DFT results

crystal & space group & case & method & remark & electronic density of states near the Fermi level (within about 0.4 eV) [states/eV per atom] \\
\hline
In$_{6}$Al & C2/m, no. 12 & neutral H interstitial, 35-atom cell & r2SCAN & - & 0.411 \\
TiMo$_{2}$PtS$_{8}$ & P3m1, no. 156 & neutral missing S atom (site 6 of 8), 36-atom cell & PBE & doubtful & 0.379 \\